DFT results

HSE06@PBE run on MgGeSi2O7 (C2, No. 5) finished: calculated smallest direct gap = 5.691 eV